{"compound": "SnSeS", "space_group": "No. 186", "method": "HSE06", "computed layer band gap [eV]": 1.73}
{"compound": "KSn(C2O4)F", "space_group": "No. 14", "method": "HSE06", "computed layer band gap [eV]": 4.29}
{"compound": "scandium oxychloride (ScOCl)", "space_group": "No. 59", "method": "HSE06", "computed layer band gap [eV]": 6.04}
{"compound": "C8H4O4Zn", "space_group": "P21/c", "method": "HSE06", "computed layer band gap [eV]": 4.87}
{"compound": "calcium hydride bromide (CaHBr)", "space_group": "No. 129", "method": "HSE06", "computed layer band gap [eV]": 5.40}
{"compound": "VSe2Br2", "space_group": "No. 2", "method": "HSE06", "computed layer band gap [eV]": 2.34}
{"compound": "C10H14MnO9", "space_group": "No. 2", "method": "HSE06", "computed layer band gap [eV]": 4.50}
{"compound": "TiBr2F", "space_group": "Immm", "method": "HSE06", "computed layer band gap [eV]": 2.62}
{"compound": "calcium chlorite (Ca(ClO2)2)", "space_group": "No. 68", "method": "HSE06", "computed layer band gap [eV]": 4.78}
{"compound": "CuPSe3", "space_group": "C2/m", "method": "HSE06", "computed layer band gap [eV]": 1.12}
{"compound": "Mn(CO3)(SO4)", "space_group": "No. 11", "method": "HSE06", "computed layer band gap [eV]": 1.69}
{"compound": "Gd2CCl2", "space_group": "No. 164", "method": "HSE06", "computed layer band gap [eV]": 1.53}